First-principles data

When aqueous [Sn(OH)6]²⁻ (octahedral, singlet) is calculated with B3LYP-D4/C-PCM with 12 explicit outer waters, the mean bond length ⟨Sn–OH⟩ is 2.094 Å, the mean count of donated hydrogen bonds to outer-sphere water is 5.7 and the mean count of accepted hydrogen bonds from outer-sphere water is 10.